DFT results

When TiTe3 [P21/m] is calculated with r²SCAN+D3(BJ), the shortest distance from Ti to its first shell of neighbours is 2.814 Å and the longest distance from Ti to its first shell of neighbours is 3.235 Å.
We ran r²SCAN+D3(BJ) on monoclinic ordered Hf0.5Ti0.5Se2 [P2/m, no. 10] and found that its shortest distance from Ti to its first shell of neighbours is 2.573 Å and its longest distance from Ti to its first shell of neighbours is 2.574 Å.